Formula  Symmetry  Method  Complexity factor of the electrons in HSE06  Electron mass in HSE06, in the lightest direction [mₑ]  Electron mass in HSE06, in the heaviest direction [mₑ]  Assured complexity factor of the electrons in HSE06  Assured density-of-states mass of the electrons in HSE06 [mₑ]
TeO₃  #182  HSE06  1  0.24  0.27  1  0.26